DFT results

AlGaIn2S6 in R3 by DFT-PBEsol -> density 4.376 g/cm³, mean distance to the nearest neighbour 2.444 Å, lattice constant a 6.340 Å, lattice constant c 16.97 Å, mean distance from the S site to its first shell of neighbours 2.480 Å
SiO2 in C2221, -3% biaxial strain in the (100) plane by DFT-HSE06 -> calculated band gap 7.6 eV [measured: unstrained SiO2 (amorphous, fused silica): band gap = 9.0 eV (298 K)]
ordered Cd0.5Zn0.5O in P3m1, +1.5% biaxial strain in the (0001) plane by DFT-PBE -> energy relative to the unstrained cell 2.579 meV/atom, mean in-plane stress, positive in tension 1.969 GPa
In6GaSb7 in R3m, -0.8% biaxial strain in the (0001) plane by DFT-PBE -> energy relative to the unstrained cell 1.187 meV/atom, mean in-plane stress, positive in tension -0.671 GPa
lonsdaleite (C), -1% biaxial strain in the (0001) plane by DFT (LDA) -> mean electron effective mass 0.37 electron masses [measured: unstrained C (diamond, Fd-3m): electron mass = 0.386 m_e (single crystal, conductivity, time-resolved cyclotron resonance)]
Pb5C4Ge in R3m by DFT (LDA) -> volume 21 Å³ per atom
ordered Al0.75Ga0.25As in P-43m, -2.25% biaxial strain in the (111) plane, other dimensions held by DFT-PBEsol (remark: doubtful) -> mean electronic relative permittivity 10.21
MoWSTe3 in P3m1, +2% uniaxial strain along [11-20] by HSEsol -> calculated smallest direct gap 1.129 eV
wurtzite MgO by GW (G0W0@LDA) -> calculated band gap 6.0 eV [measured: MgO (cubic, Fm-3m): band gap = 7.5 eV]
monoclinic LiVO3 in C2/c, +3% uniaxial strain along [001] by DFT-PBEsol -> volume 12 Å³ per atom
YScO3 in R-3c by DFT-r2SCAN -> formation energy -3.8 eV per atom
ordered RuGe0.5Si0.5 in P21, +1.5% uniaxial strain along [010] by DFT-PBE (remark: without LO-TO splitting) -> highest zone-center phonon frequency 410 cm⁻¹
Hf2SrCaO6 in Amm2 by DFT-r2SCAN -> volume 13 Å³ per atom
Os4VHf in P63/mmc by DFT-PBE -> formation energy -0.1 eV per atom
SnSi2O6 in C222 by SCAN (remark: doubtful: it includes the strain energy of another functional's geometry) -> formation energy -2.5 eV per atom
Mg3SeTe2 in Imm2, +2.25% biaxial strain in the (010) plane by DFT-PBEsol -> lowest optical phonon at the zone centre (negative if imaginary) 50.41 cm⁻¹